{"formula": "monoclinic Na₂CdS₂", "sg": "C2/c, monoclinic", "xc": "r²SCAN", "net moment [μB per atom]": 0.00}
{"formula": "trigonal SrCd₂P₂", "sg": "P-3m1, trigonal", "xc": "r²SCANh", "net moment [μB per atom]": 0.00}
{"formula": "rhombohedral VF₃", "sg": "R-3c, rhombohedral", "xc": "r²SCAN+U+rVV10", "net moment [μB per atom]": 0.50}
{"formula": "cubic Ba₂NiRhO₆", "sg": "Fm-3m, cubic", "xc": "r²SCAN+U", "net moment [μB per atom]": 0.00}
{"formula": "Ta5Ni4Os3", "sg": "P4/mmm", "xc": "r²SCAN", "net moment [μB per atom]": 0.00}
{"formula": "hexagonal GdNbC₂", "sg": "P6₃/mmc, hexagonal", "xc": "r²SCAN", "net moment [μB per atom]": 1.78}
{"formula": "tetragonal LiTmO₂", "sg": "I4₁/amd, tetragonal", "xc": "HSE06", "remark": "4f moments left out", "net moment [μB per atom]": 0.00}
{"formula": "orthorhombic HgTe", "sg": "Cmce, orthorhombic", "xc": "r²SCAN+rVV10", "net moment [μB per atom]": 0.00}
{"formula": "trigonal Ba₂Ce₂Mg₂N₅", "sg": "P-3m1, trigonal", "xc": "r²SCAN", "remark": "the magnetic order is undecided", "net moment [μB per atom]": 0.07}
{"formula": "hexagonal MgAuGa", "sg": "P-62m, hexagonal", "xc": "GGA-PBE", "net moment [μB per atom]": 0.00}
{"formula": "rhombohedral Mg₂ScOsO₆", "sg": "R3, rhombohedral", "xc": "r²SCAN", "net moment [μB per atom]": 0.00}
{"formula": "cubic YCu₄In", "sg": "F-43m, cubic", "xc": "GGA-PBE", "net moment [μB per atom]": 0.00}
{"formula": "monoclinic NaCo₃H₆", "sg": "C2/m, monoclinic", "xc": "r²SCAN", "remark": "the magnetic order is undecided", "net moment [μB per atom]": 0.40}
{"formula": "hexagonal CaNi₃SiB", "sg": "P6/mmm, hexagonal", "xc": "r²SCAN", "net moment [μB per atom]": 0.00}
{"formula": "orthorhombic CsAlI₄", "sg": "Pnma, orthorhombic", "xc": "HSEsol", "net moment [μB per atom]": 0.00}
{"formula": "orthorhombic Cs₂Pt₃Se₄", "sg": "Fmmm, orthorhombic", "xc": "r²SCAN", "net moment [μB per atom]": 0.00}
{"formula": "hexagonal PaCoGeH₂", "sg": "P-6m2, hexagonal", "xc": "r²SCAN+rVV10", "net moment [μB per atom]": 0.00}
{"formula": "Li3H(NH2)2", "sg": "P1", "xc": "r²SCAN", "net moment [μB per atom]": 0.00}
{"formula": "Na4LiF5", "sg": "C2/m", "xc": "r²SCAN", "net moment [μB per atom]": 0.00}
{"formula": "PtAl2Te4", "sg": "I4/m", "xc": "r²SCAN", "net moment [μB per atom]": 0.00}
{"formula": "LiCuSe", "sg": "Pnma", "xc": "r²SCAN", "net moment [μB per atom]": 0.00}
{"formula": "hexagonal URuSb", "sg": "P-62m, hexagonal", "xc": "r²SCAN", "net moment [μB per atom]": 0.75}
{"formula": "rock-salt YbS", "sg": "Fm-3m", "xc": "r²SCAN", "net moment [μB per atom]": 0.00}
{"formula": "KGdGeTe4", "sg": "P21", "xc": "r²SCAN+rVV10", "remark": "the magnetic order is undecided", "net moment [μB per atom]": 0.00}
{"formula": "NaCuFe2Se4", "sg": "I-4", "xc": "r²SCAN+rVV10", "net moment [μB per atom]": 0.00}
{"formula": "RbSiBO4", "sg": "F-43m", "xc": "GGA-PBE", "net moment [μB per atom]": 0.00}
{"formula": "orthorhombic CsYbBr₃", "sg": "Pnma, orthorhombic", "xc": "r²SCAN+rVV10", "net moment [μB per atom]": 0.00}
{"formula": "tetragonal Ba₃U₄O₁₃", "sg": "I4/mmm, tetragonal", "xc": "r²SCAN", "net moment [μB per atom]": 0.00}
{"formula": "tetragonal Cr₄CoGaSi₂", "sg": "I4/mcm, tetragonal", "xc": "r²SCAN", "net moment [μB per atom]": 0.00}
{"formula": "tetragonal KMgBi", "sg": "P4/nmm, tetragonal", "xc": "r²SCAN", "net moment [μB per atom]": 0.00}
{"formula": "tetragonal Rh₂Cd₂Tl", "sg": "P4/mmm, tetragonal", "xc": "r²SCAN", "net moment [μB per atom]": 0.00}
{"formula": "LuMn4Al8", "sg": "I4/mmm", "xc": "r²SCAN", "net moment [μB per atom]": 0.00}